Calculated properties

r²SCAN predicts that cubic W2Co21B6 (Fm-3m, #225) has a fractional change in magnetic moment per fractional change in volume of 1.60 and a K of 256 GPa.
r²SCAN gives CaCo5P3 (Cmcm) a fractional change in magnetic moment per fractional change in volume of 2.10 and a K of 174 GPa.
r²SCAN gives tetragonal MnCo4Ni4 (I4/mmm, #139) a fractional change in magnetic moment per fractional change in volume of 0.39 and a K of 203 GPa.
r²SCAN predicts that tetragonal MnRh2Pt (P4/mmm, #123) has a fractional change in magnetic moment per fractional change in volume of 0.66 and a K of 221 GPa.
r²SCAN predicts that orthorhombic Ta2VPt (Ama2, #40) has a fractional change in magnetic moment per fractional change in volume of 2.90 and a K of 227 GPa.
r²SCAN gives TaCoNiPt (Pmmm) a fractional change in magnetic moment per fractional change in volume of 9.33 and a K of 239 GPa.
r²SCAN gives tetragonal ScV2Ru3 (P4/mmm, #123) a fractional change in magnetic moment per fractional change in volume of 8.13 and a K of 212 GPa.
r²SCAN predicts that orthorhombic Ni3CrSe2S2 (Cmm2, #35) has a fractional change in magnetic moment per fractional change in volume of 8.84 and a K of 49.3 GPa.